DFT results

r²SCAN ΔSCF on r²SCAN+rVV10 geometries gives a surface W atom (bonded to 10 W, and to O of the adsorbate; level with the adsorbate-free surface's top heavy atom; one of 2 alike) beside reacted CO2 (split into CO (on W) and O (on W)) on adsorbate-free W (110) facet (surface concentration Γ = 0.88 nm⁻²) (remark: its lab check passed, but had no case like this; other products may be lower) an E_B(W 4f7/2) (E_F = 0, calibrated to one experimental line) of 31.32 eV, an E_B(W 4f7/2) − E_B(substrate W 4f7/2) of -0.07 eV, an initial-state contribution to the W 4f7/2 core-level shift relative to the substrate peak of 0.07 eV and a final-state contribution to the W 4f7/2 core-level shift relative to the substrate peak of -0.14 eV.